Computed values

According to a mean-field microkinetic model on optB88-vdW//rev-vdW-DF2 (worse than guessing on published processes), ruthenium thermal ALD on the Ru(0001) surface by alternating Ru(TMM)(CO)3 and CH3CH(CH3)OH pulses (doses: 10 Pa for 2 s then 100 Pa for 10 s, with 5 s purges, tmm: trimethylenemethane) (remark: this model missed its lab check; the model has no sink for the precursor's carbon, so any that stays limits growth; unlimited, CVD-like growth from an endless supply of gas, with solid C favoured; the precursor alone deposits more if its residues can form a compound) has a net Ru loading per cycle at T = 400 °C of 4.4 atoms/nm².

According to a mean-field microkinetic model on rev-vdW-DF2 (worse than guessing on published processes), thermal ALD of RuSi on Ru/Si-terminated CsCl-type RuSi(110) from Ru(tmm)(CO)3, then SiH3N(CH3)2 (doses: 10 Pa for 2 s then 100 Pa for 10 s, with 5 s purges, tmm: trimethylenemethane) (remark: this model missed its lab check; the model has no sink for the precursor's carbon, so any that stays limits growth; no growth of RuSi, with solid C favoured; that may be false, as this functional puts deposition too far uphill) has a net Ru loading per cycle at T = 400 °C of 0.00 atoms/nm² and a net Si loading per cycle at T = 400 °C of 0.00 atoms/nm².